| crystal | symmetry | system | functional | remark | result | experiment |
|---|---|---|---|---|---|---|
| BiBr6InNa2 | R3 | - | hybrid DFT (HSE06) | - | volume 35 Å³ per atom | - |
| Co2FeGa3 | P4/mmm | +3% biaxial strain in the (001) plane, other dimensions held | DFT-PBEsol | doubtful | energy relative to the unstrained cell 25.99 meV/atom | - |
| NdSH | P4/nmm | - | hybrid DFT (HSE06) | - | largest spin moment on one atom 2.842 μB | - |
| HfZrV2Se8 | P2/m | - | HSE06+D3(BJ) | - | net moment 0.2 μB per atom | - |
| CoNi4Pd3 | I4/mmm | - | DFT (r2SCAN) | - | bulk modulus 197 GPa | - |
| Al2InN6Sc3 | Amm2 | -1.2% uniaxial strain along [010] | DFT (r2SCAN) | - | calculated band gap 1.1 eV | - |
| Fe2NiPt2Rh3 | Pmm2 | on the lattice of Fe2Co3Pt2Ni | DFT (r2SCAN) | - | spin polarisation near the Fermi level -19.29 %; largest spin moment on one atom 3.103 μB | - |
| NiRu4 | I4/mmm | - | DFT (r2SCAN) | - | density 11.76 g/cm³; mean distance to the nearest neighbour 2.604 Å; lattice constant a 2.665 Å; lattice constant c 18.41 Å; mean distance from the Ru site to its 12 nearest neighbours 2.652 Å | - |
| Mo5Nb2W5 | P2/c | -0.5% biaxial strain in the (001) plane | hybrid DFT (HSE06) | - | density of states within about 0.4 eV of the Fermi level 0.367 states/eV per atom; energy relative to the unstrained cell 1.529 meV/atom; mean in-plane stress, positive in tension -2.999 GPa | - |
| CoNi3Sn2Y4 | Cm | -1% biaxial strain in the (010) plane | DFT-PBEsol | - | density of states within about 0.2 eV of the Fermi level 0.671 states/eV per atom; energy relative to the unstrained cell 1.762 meV/atom; mean in-plane stress, positive in tension -1.437 GPa | - |
| Cu4NiRh5 | P3m1 | - | DFT-PBEsol | - | density of states within about 0.2 eV of the Fermi level 1.358 states/eV per atom | - |
| Zr4CrCN4 | Imm2 | - | DFT-PBEsol | - | net moment 0.2 μB per atom | - |
| CS2Sc4Se | P-1 | +2.4% biaxial strain in the (001) plane | DFT (r2SCAN) | - | density of states within about 0.4 eV of the Fermi level 0.341 states/eV per atom; energy relative to the unstrained cell 13.05 meV/atom; mean in-plane stress, positive in tension 4.873 GPa | - |
| IrAsS | Pmn21 | - | DFT (r2SCAN) | - | energy of formation -0.7 eV per atom | - |
| Au2CdZn | P4/mmm | started as P4/mmm | PET-OMat-S (machine-learned potential) | - | energy of formation -0.2 eV per atom | - |
| HgSe7Zn6 | R3m | - | Stillinger-Weber (force field) | - | elastic constant C44 22.41 GPa; Poisson's ratio (Hill average) 0.317; longitudinal speed of sound in a polycrystal 4.078 km/s; transverse speed of sound in a polycrystal 2.112 km/s; elastic Debye temperature 245.8 K | - |
| As2Ga3InN2 | R3m | at 8 GPa | DFT-PBEsol | - | volume 16 Å³ per atom | - |
| CaAt2 | P-3m1 | +3% biaxial strain in the (0001) plane | DFT (LDA) | - | calculated band gap 2.6 eV | - |
| Si8H19AlCl2N2 | P21 | - | rVV10 | - | volume 14 Å³ per atom | - |
| orthophosphoric acid | Cm | at 1 GPa | HSE06+D3 | - | calculated smallest direct gap 8.251 eV | - |
| ClHSTi | R3m | - | LDA (VWN) | - | calculated smallest direct gap 1.309 eV | - |
| wurtzite mercury(II) selenide | - | - | optB88-vdW | - | energy of formation -0.1 eV per atom | HgSe (α, F-43m): formation enthalpy -0.311 eV/atom (298.15 K, third-law evaluation, gas flow vapour pressure) |
| neon | P6_3/mmc | at 1.5 GPa | PBE0 | - | calculated band gap 15.7 eV | Ne (solid, Fm-3m) at ambient pressure: band gap 21.5 eV (4.2 K, exciton absorption series limit) |
| Sr2PtZn3Ga4 | P-4m2 | - | MS-B86bl | - | energy of formation -0.5 eV per atom | - |